First-principles data

| Crystal | Symmetry | Case | Functional | Remark | Result |
|---|---|---|---|---|---|
| Y2MoO3(SeO3)3 | P-1 | interstitial Y | r²SCAN with HSE06 band edges | - | number of unpaired electrons in the +3 charge state 0.00; number of unpaired electrons in the +1 charge state 0.00; number of unpaired electrons in the 0 charge state 1 |
| La$_4$Pd$_{10}$In$_{21}$ | #12 | (4 0 $\bar{1}$) surface plane, In-terminated, with LaIn beneath | r2SCAN meta-GGA | - | vertical relaxation of surface indium (negative towards the centre of the slab) -0.27 Å |
| RbGe3As3 | Pnma | O on As's site, site 4c at 0.12 0.25 0.42, in the growth that favours it most | r²SCAN+rVV10 with HSE06 band edges | further charges may be stable | formation energy for E$_F$ in the middle of the band gap 1.62 eV |
| Zn$_2$SiO$_4$-IV | - | (0 1 1) surface plane, SiO-terminated, with O beneath, from the bulk band edges | r2SCAN meta-GGA | - | conduction band minimum below the vacuum level 4.11 eV |
| Y6W0.25Te0.75O12 | R-3 | random alloy | r2SCAN meta-GGA | - | average volume per atom 13.6 Å^3/atom |
| IOF$_3$ | #19 | (0 1 1) surface plane, F-terminated, with F and F beneath, from the bulk band edges | HSE06 hybrid DFT | - | ionization potential (IP) 9.05 eV |
| Sc$_5$SeS$_5$ | #12 | neutral V$_\text{S}$ defect, 4i site at (0.17, 0, 0.33), S-rich conditions | r2SCAN meta-GGA | - | ΔE$_f$ 4.54 eV |
| V$_{1.5}$Mn$_{0.5}$O$_5$ | #59 | random solid solution | r²SCAN+rVV10 | - | average volume per atom 12.3 Å^3/atom |